Simulation summary

r²SCAN+D3(BJ)+SOC gives the (11-20) surface of SnGe3C2 [P3m1] (5.4 Å film) a density of states within about 0.2 eV of the Fermi energy of 0.270 states/eV per atom.
HISS predicts that the (1 0 0) tetragonal LaIrRhAs2 surface [#129] (film thickness 8.6 Å) has a density of states within about 0.2 eV of the Fermi energy of 0.240 states/eV per atom.
HSEsol predicts that the (1 0 0) tetragonal Y2Sc2CSb2 surface [#139] (film thickness 11.1 Å) has a density of states within about 0.2 eV of the Fermi energy of 0.647 states/eV per atom.
DFT-LDA predicts that the (11-20) surface of SrIrZn2 [R-3m] (10.7 Å film) has a density of states within about 0.2 eV of the Fermi energy of 0.565 states/eV per atom.